Computed values

r2SCAN, of the electrons alone, at long wavelengths run on O3SrTe [R3c, rhombohedral] finished: refractive index = 1.919, birefringence = 0.093
r2SCAN, of the electrons alone, at long wavelengths run on HfO3Pb [R3c, rhombohedral] finished: refractive index = 2.329, birefringence = 0.037
r2SCAN, of the electrons alone, at long wavelengths run on F6LiLuZn [P312, trigonal] finished: refractive index = 1.510, birefringence = 0.006
r2SCAN, of the electrons alone, at long wavelengths run on Cl4Cs2SeZr [Immm, orthorhombic] finished: refractive index = 1.691, birefringence = 0.163
r2SCAN, of the electrons alone, at long wavelengths run on NaZn4AsTe3 [P63mc] finished: refractive index = 2.904, birefringence = 0.025
r2SCAN, of the electrons alone run on PtSnZr [F-43m, cubic] finished: refractive index = 3.948, birefringence = 0.000
r2SCAN, of the electrons alone, at long wavelengths run on BNa3O3 [Pnnm, orthorhombic] finished: refractive index = 1.538, birefringence = 0.063
r2SCAN, of the electrons alone, at long wavelengths run on BaO [P4/nmm] finished: refractive index = 2.070, birefringence = 0.147; vs measured: BaO (Fm-3m): refractive index 1.98 (at 589.3 nm, 293 K)
LDA, of the electrons alone, at long wavelengths run on BeC2N2S2 [C2, monoclinic] finished: refractive index = 1.884, birefringence = 0.452
r2SCAN, of the electrons alone, at long wavelengths run on arsenopyrite-type RuSbTe finished: refractive index = 4.311, birefringence = 0.422
r2SCAN, of the electrons alone, at long wavelengths run on NaO3Ta [R3m, rhombohedral] finished: refractive index = 2.139, birefringence = 0.014
r2SCAN, of the electrons alone, at long wavelengths run on AcNaO2 [I4_1/amd, tetragonal] finished: refractive index = 1.869, birefringence = 0.043
r2SCAN, of the electrons alone, at long wavelengths run on AsCa4OSb [I4mm, tetragonal] finished: refractive index = 2.687, birefringence = 0.071
r2SCAN, of the electrons alone, at long wavelengths run on Ba2CuLuO4 [P4/mmm, tetragonal] finished: refractive index = 2.063, birefringence = 0.008
r2SCAN, of the electrons alone, at long wavelengths run on Li2SiO3 [Cmc21] finished: refractive index = 1.601, birefringence = 0.023; vs measured: refractive index 1.604 (greatest principal value)
r2SCAN, of the electrons alone, at long wavelengths run on O4S3Sm4 [Amm2, orthorhombic] finished: refractive index = 2.340, birefringence = 0.478